m-zirconium oxide, substitutional technetium on the zirconium site, charge -1, spin 1, about C1 symmetry, nucleus: Zr with 7 O at 2.05 to 2.27 Å, 3.18 Å from the atom with the most spin by r²SCAN on HSE06 geometries (remark: not checked against measurements) -> quadrupole coupling eQVzz/h of ⁹¹Zr -19.2 MHz